Computed values

compound, symmetry, functional, remark, E_f [eV per atom]
W2Re3S6Se4, Cm, rev-vdW-DF2, -, -0.53
Zr2S3OI4, P1, DFT (LDA), doubtful: it includes the strain energy of another functional's geometry, -1.51